{"compound": "Hf3N4O6Zr3", "space_group": "Cm, No. 8", "method": "DFT (PBE)", "remark": "doubtful", "m_h* (harmonic average over directions) [m_e]": 1.422}